4H-silicon carbide (space group P6$_3$mc), complex of a Mg substitutional on Si and a vanadium substitutional on Si, 4H polytype, charge 0, spin 1/2, on the hexagonal site of Si and the quasi-cubic site of Si, about C1 symmetry, nucleus: Si with 4 C at 1.86 to 1.89 Å, 1.86 Å from the atom with the most spin
functional: DD-PBE0 on HSE06 geometries
remark: the isotropic part lacks core polarization
isotropic ²⁹Si hyperfine coupling a: 21.7 MHz
axial ²⁹Si hyperfine coupling b (A∥ = a + 2b): 0.17 MHz

zircon-type ZrSiO$_4$, F-vacancy pair (F$_{\mathrm{O}}$–V$_{\mathrm{Zr}}$), charge 0, spin 1/2, about C1 symmetry, nucleus: Si with 4 O at 1.60 to 1.69 Å, 1.69 Å from the atom with the most spin
functional: DD-PBE0 on HSE06 geometries
remark: this charge is never the stable one; the isotropic part lacks core polarization
isotropic ²⁹Si hyperfine coupling a: 32.8 MHz
axial ²⁹Si hyperfine coupling b (A∥ = a + 2b): -0.99 MHz